Q: What does r2SCAN meta-GGA give for Co2NiSb3YZr2 [P3m1, trigonal]?
A: The B_0 is 126 GPa.

Task: estimate the r2SCAN+rVV10 result for Ga4GeSiTe2 [I-42m, tetragonal].
Answer: B_0 58 GPa

Q: What does r2SCAN+rVV10 give for Cl2S3Sn2Te [P1, triclinic]?
A: The B_0 is 20 GPa.

Task: estimate the r2SCAN meta-GGA result for O6SnTa2 [P-31m, trigonal].
Answer: B_0 103 GPa

Task: estimate the r2SCAN+rVV10 result for Be2MgSi2 [P-3m1, trigonal].
Answer: B_0 75 GPa

Task: estimate the r2SCAN+rVV10 result for S2Sc2Se [Immm, orthorhombic].
Answer: B_0 62 GPa

Task: estimate the r2SCAN+rVV10 result for Al2AsGeNa [P3m1, trigonal].
Answer: B_0 46 GPa

Task: estimate the r2SCAN+rVV10 result for ordered Ga0.2Al0.8As [P3m1, trigonal].
Answer: B_0 77 GPa

Q: What does r2SCAN+rVV10 give for O6P2SZr [I-42d, tetragonal]?
A: The B_0 is 80 GPa.

Q: What does r2SCAN meta-GGA give for TlCdAsSe3 [Pmn21]?
A: The B_0 is 18 GPa.

Task: estimate the r2SCAN meta-GGA result for Dy2MgN6Ta2W [Cmcm, orthorhombic].
Answer: B_0 269 GPa

Q: What does r2SCAN meta-GGA give for ScZr3 [Pm-3m, cubic]?
A: The B_0 is 80 GPa.

Task: estimate the r2SCAN meta-GGA result for MnPd2 [Immm, orthorhombic].
Answer: B_0 151 GPa

Task: estimate the r2SCAN+U result for h-FeGdO3.
Answer: B_0 163 GPa
When FeGdO3 (FeGdO3-type perovskite, Pnma) is measured, the bulk modulus is 182 GPa (isothermal, from high-pressure compression).

Q: What does r2SCAN+rVV10 give for AlSiZr2 [Amm2, orthorhombic]?
A: The B_0 is 131 GPa.

Task: estimate the r2SCAN+rVV10 result for Fe2RuS6 [P-3, trigonal].
Answer: B_0 169 GPa

Task: estimate the r2SCAN meta-GGA result for scheelite-type F4LiSc.
Answer: B_0 101 GPa

Task: estimate the r2SCAN+U result for Li2NiO4Sn [P2/m, monoclinic].
Answer: B_0 118 GPa

Q: What does r2SCAN meta-GGA give for Zn4TeO7 [F-43m]?
A: The B_0 is 145 GPa.

Q: What does r2SCAN+rVV10 give for Na2MgSnS4 [P2/m]?
A: The B_0 is 54 GPa.

Q: What does r2SCAN+rVV10 give for AuBa2P [I4_1/amd, tetragonal]?
A: The B_0 is 32 GPa.

Task: estimate the r2SCAN meta-GGA result for NaPtAlO4 [Imma].
Answer: B_0 151 GPa

Q: What does r2SCAN meta-GGA give for Tl4BaS7 [Pmn21]?
A: The B_0 is 22 GPa.

Task: estimate the r2SCAN meta-GGA result for AsO13Pb4SbSn2 [C2, monoclinic].
Answer: B_0 144 GPa